{"formula": "tetragonal Pt₃Cu₂Al₁₀", "sg": "I4/mmm", "case": "Co_Cu defect, substitution level 1/4", "xc": "HSE06", "substitutional energy [eV]": 0.2}
{"formula": "willemite-II silicon nitride", "sg": "I4̄3d", "case": "neutral Hᵢ defect, calculated in a cell of 28 atoms", "xc": "r2SCAN", "calculated maximum bandgap in the neighbourhood of the Fermi energy [eV]": 4.653, "calculated electronic gap between occupied and empty levels [eV]": 0.000, "experimental value": "undoped Si3N4 (amorphous): band gap 5.0 eV (298 K)"}
{"formula": "orthorhombic CaPtSi", "sg": "Pnma", "xc": "HSE06", "calculated band gap [eV]": 0.0}
{"formula": "triclinic Ge₂SnSiO₈", "sg": "P1̄", "xc": "MACE-MPA-0 (machine-learned potential)", "isotropic shear modulus μ (Hill approximation) [GPa]": 128.8, "E_VRH [GPa]": 321.5, "Γ-point frequency of the computational cell's topmost phonon branch [cm^-1]": 800.7, "formation energy referenced to the P21/c phases of GeSiO₄ and GeSnO₄ [meV per atom]": 38.41, "Poisson's ratio (Hill)": 0.249, "speed of sound (longitudinal, polycrystalline) [km/s]": 8.109}
{"formula": "trigonal Cd₈S₃Se₅", "sg": "P3m1", "case": "neutral v_Se defect (site 1 of 5), calculated in a cell of 48 atoms", "xc": "DD-r2SCANH", "calculated maximum bandgap in the neighbourhood of the Fermi energy [eV]": 2.149, "calculated electronic gap between occupied and empty levels [eV]": 2.149}
{"formula": "orthorhombic Hf₂Ti₄SiGeO₁₆", "sg": "Immm", "xc": "LAK", "direction-averaged hole mass mh (harmonic mean) [mₑ]": 2.054}
{"formula": "gallium antimonide", "case": "(100) slab, ca. 14 Å thick, outermost antimony exchanged for phosphorus", "xc": "HSE06", "calculated band gap [eV]": 0.0}
{"formula": "pyrite-type iridium oxide", "case": "Se_Ir defect, 12.5% Se substitution", "xc": "r2SCAN", "cell parameter a [Å]": 4.896, "average distance from the impurity site to the 6 nearest atoms [Å]": 2.029, "relative change in volume per atom [%]": 0.957}
{"formula": "triclinic Ge₆SSeTe₄", "sg": "P1", "case": "neutral v_Te defect (site 1 of 4), calculated in a cell of 24 atoms", "xc": "HISS", "calculated maximum bandgap in the neighbourhood of the Fermi energy [eV]": 0.681, "calculated electronic gap between occupied and empty levels [eV]": 0.681}
{"formula": "Pt3SeS5", "sg": "Cm", "case": "sheet, 2 layers", "xc": "HSE06+D3", "cleavage energy Ecl [J/m²]": 0.4}
{"formula": "tetragonal Cd₃HgTe₄", "sg": "I4̄2m", "case": "Bi_Cd defect (site 2 of 2), substitution level 1/15", "xc": "r2SCAN", "remark": "doubtful", "substitutional energy [eV]": 2.1}
{"formula": "Sr2Zn5Ge3", "sg": "Cmm2", "case": "Li substituting for Zn (next to 1 Ge and 4 Zn), 1 in 15", "xc": "r2SCAN+SOC", "density of states within about 0.4 eV of the Fermi energy [states/eV per atom]": 0.242}
{"formula": "tetragonal BaPt₂Zn₂", "sg": "I4/mmm", "case": "(100) face, 6.5 Å slab", "xc": "HSE12s", "calculated band gap [eV]": 0.0}
{"formula": "Cd5ZnSe6", "sg": "P1", "case": "Au substituting for Cd (site 1 of 5), 1 in 10", "xc": "r2SCAN", "substitutional energy [eV]": 2.4}
{"formula": "BaPtZn", "sg": "P63/mmc", "case": "neutral Zn vacancy, 24-atom cell", "xc": "HSE06", "remark": "doubtful", "density of states within about 0.4 eV of the Fermi energy [states/eV per atom]": 0.348}
{"formula": "monoclinic CaP₄", "sg": "P2₁/c", "case": "neutral v_P defect (3-fold site), supercell size: 30 atoms, chemical potential limit: Ca-rich", "xc": "r2SCAN", "formation enthalpy [eV]": 1.1}